- In4Sn3O12 (P-1), (112) surface: band alignment in G0W0 (on r²SCAN's bands) ionisation energy by G0W0 at the most stable face 8.60 eV, electron affinity by G0W0 at the most stable face 5.46 eV
- tetragonal Cl2HRb (#140), (112) surface: band alignment in G0W0 (on r²SCAN's bands) (remark: about 0.4 eV more on a face of like energy) ionisation energy by G0W0 at the most stable face 9.05 eV, electron affinity by G0W0 0.36 eV